Computed values

Within rev-vdW-DF2, the reaction Ir(acac)(CO)2* → Ir(acac)(CO)* + CO* on Ir(111) precovered with 2.5 acac per nm² (1.61 nm² cell, acac: acetylacetonate) is found to have a breaking Ir-C bond distance at the TS of 2.65 Å, a magnitude of the imaginary frequency at the transition state in the rigid-slab approximation of 152 cm-1, a net Bader charge of the adsorbate at the transition state of -0.46 e and a change in forward activation energy on including zero-point energy of -0.03 eV.